Computed values

PBEsol gives lateral Cl diffusion within the coincidence-lattice interface of Cu(111) on N-terminated TiN(111) (4:3 surface unit cells, twist angle 30°, in-plane strain in TiN of -2.4% and -2.4%) (remark: the same calculation in r2SCAN missed its lab check; an idealized interface) a Cl–V pair migration energy along [-101] (Cu sites) of 0.67 eV and a Cl–V pair migration energy along [1-21] (Cu sites) of 0.67 eV.